Calculated properties

1. amorphous HfO$_2$ with 6.7 OH/nm², reaction Hf(NMe2)4 → HfC8H24N4(H)* (in which the surface's O-H bond parts, with what it took from the surface in brackets; Hf(NMe2)4 = tetrakis(dimethylamido)hafnium) at a full inhibitor layer of dichlorodimethylsilane (bound by SiMe2Cl2 + H* → SiC2H6Cl* + HCl; 3.3 per nm²), less one molecule per cell,, surface cell area 1.19 nm², p = 10 Pa: transition-state theory on HSE06-D3(BJ)//r2SCAN+rVV10 (remark: not checked against measurements; one patch of a glass that a learned potential made; with estimated vibrations) log10 of the rate constant from the adsorbed state in s⁻¹ at 250 °C 1.3
2. bare Cu(111) slab, reaction [C8H17O3P]H* + Ru(EtCp)2 → [C8H17O3P]Ru(EtCp)* + EtCpH (Ru(EtCp)2 = bis(ethylcyclopentadienyl)ruthenium) at a full inhibitor layer of octylphosphonic acid (bound by OctPO3H2 → PC8H18O3* + ½ H2; 5.4 per nm²), less one molecule per cell,, surface cell area 1.48 nm², p = 10 Pa: transition-state theory on rev-vdW-DF2//r2SCAN+rVV10 (remark: not checked against measurements; from a constrained structure, not a true saddle; the reference layer relaxed to a lower form; with estimated vibrations) log10 of the rate constant from the adsorbed state in s⁻¹ at 250 °C -57.4
3. bare W(110), reaction Ta(NMe2)5 → Ta(NMe2)4* + NMe2* (Ta(NMe2)5 = pentakis(dimethylamido)tantalum) at a full inhibitor layer of aniline (bound by aniline → C6H6N* + ½ H2; 2.7 per nm²), less one molecule per cell,, 1.48 nm² cell, gas at 10 Pa: transition-state theory on rev-vdW-DF2//r2SCAN+rVV10 (remark: not checked against measurements; with estimated vibrations) log10 of the rate constant from the adsorbed state in s⁻¹ at 250 °C -7.8
4. amorphous SiO2 with 4.1 OH per nm², reaction Mo(MeCp)(CO)2(NO) → Mo(MeCp)(CO)(NO)* + CO (Mo(MeCp)(CO)2(NO) = dicarbonyl(methylcyclopentadienyl)(nitrosyl)molybdenum) at a full inhibitor layer of acetic acid (bound by AcOH + OH* → C2H3O2* + H2O; 3.4 per nm²), less one molecule per cell,, 1.45 nm² cell, gas at 10 Pa: transition-state theory on HSE06-D3(BJ)//r2SCAN+rVV10 (remark: not checked against measurements; an unconfirmed saddle; one patch of a glass that a learned potential made; the slab has a lower form; with estimated vibrations) log10 of the rate constant from the adsorbed state in s⁻¹ at 250 °C -5.5
5. amorphous Al$_2$O$_3$ with 7.2 OH/nm², reaction MoF6 → MoF5* + F* at a full inhibitor layer of ethanol (bound by EtOH + OH* → C2H5O* + H2O; 5.4 per nm²), less one molecule per cell,, surface cell area 1.11 nm², p = 10 Pa: transition-state theory on r2SCAN+rVV10 (remark: not checked against measurements; one patch of a glass that a learned potential made; the inhibitors move aside, over an unknown barrier; the slab has a lower form; with estimated vibrations) log10 of the rate constant from the adsorbed state in s⁻¹ at 400 °C 3.7
6. bare Ru(0001), reaction [C5H6O2]H* + CoCp2 → [C5H6O2]Co(C5H5)* + CpH (CoCp2 = bis(cyclopentadienyl)cobalt) at a full inhibitor layer of acetylacetone (enol) (bound by Hacac → C5H7O2* + ½ H2; 2.5 per nm²), 1.57 nm² cell, gas at 10 Pa: transition-state theory on rev-vdW-DF2//r2SCAN+rVV10 (remark: not checked against measurements; with estimated vibrations) log10 of the rate constant from the adsorbed state in s⁻¹ at 250 °C -7.4
7. native cobalt oxide, modelled as wurtzite CoO(0001) with 5.7 bridging OH/nm², reaction Ru(tmm)(CO)3 → C7H5O3Ru* + H* (by C-H scission, and then H2O leaves to the gas; Ru(tmm)(CO)3 = tricarbonyl(trimethylenemethane)ruthenium) at a full inhibitor layer of butanethiol (bound by BuSH + OH* → C4H9S* + H2O; 5.7 per nm²), less one molecule per cell,, surface cell area 1.40 nm², p = 10 Pa: transition-state theory on optB88-vdW//r2SCAN+rVV10 (remark: not checked against measurements; from a constrained structure, not a true saddle; the highest top is that of the by-product's leaving; the true top may be higher; this method nearly closes the oxide's gap; with estimated vibrations) log10 of the rate constant from the adsorbed state in s⁻¹ at 250 °C -18.5
8. bare Co(0001) slab, reaction Ru(tmm)(CO)3 → Ru(tmm)(CO)2* + CO* (Ru(tmm)(CO)3 = tricarbonyl(trimethylenemethane)ruthenium) at a full inhibitor layer of ethanol (bound by EtOH → C2H5O* + ½ H2; 5.4 per nm²), less one molecule per cell,, surface cell area 1.47 nm², p = 10 Pa: transition-state theory on rev-vdW-DF2//r2SCAN+rVV10 (remark: not checked against measurements; from a constrained structure, not a true saddle; the reference layer relaxed to a lower form; the top may be a constrained point on the way into the layer; with estimated vibrations) log10 of the rate constant from the adsorbed state in s⁻¹ at 250 °C 2.1
9. bare Mo(110) slab, reaction [C6H17N2Si]* + Mo(MeCp)(CO)2(NO) → [C6H17N2Si]Mo(MeCp)(CO)(NO)* + CO (Mo(MeCp)(CO)2(NO) = dicarbonyl(methylcyclopentadienyl)(nitrosyl)molybdenum) at a full inhibitor layer of bis(dimethylamino)dimethylsilane (bound by SiMe2(NMe2)2 → SiC6H17N2* + ½ H2; 2.0 per nm²), surface cell area 1.54 nm², p = 10 Pa: transition-state theory on r2SCAN+rVV10 (remark: not checked against measurements; an unconfirmed saddle; with estimated vibrations) log10 of the rate constant from the adsorbed state in s⁻¹ at 250 °C -11.6
10. bare TiN(100), reaction [C4H9S]* + SiH3(NSi2H6) → NSi2H6* + [C4H9S]SiH3 at a full inhibitor layer of butanethiol (bound by BuSH → C4H9S* + ½ H2; 5.6 per nm²), less one molecule per cell,, 1.78 nm² cell, gas at 10 Pa: transition-state theory on rev-vdW-DF2//r2SCAN+rVV10 (remark: not checked against measurements; a higher saddle may lie on the way; an unconfirmed saddle; its electronic state is in doubt; other bonds change too; the reference layer relaxed to a lower form; with estimated vibrations) log10 of the rate constant from the adsorbed state in s⁻¹ at 250 °C -11.1
11. amorphous MoO3 with 4.1 OH per nm² (a model of molybdenum's native oxide), reaction Hf(MeCp)2Me2 → HfC13H17* + CH3* (Hf(MeCp)2Me2 = dimethylbis(methylcyclopentadienyl)hafnium), 1.46 nm² cell, gas at 10 Pa: transition-state theory on HSE06-D3(BJ)//r2SCAN+rVV10 (remark: r2SCAN+rVV10 missed its lab check on sticking probabilities; a higher saddle may lie on the way; a spin crossing wasn't calculated; its electronic state is in doubt; one patch of a glass that a learned potential made; the path was followed in a higher electronic state; with estimated vibrations) log10 of the rate constant from the adsorbed state in s⁻¹ at 250 °C 7.5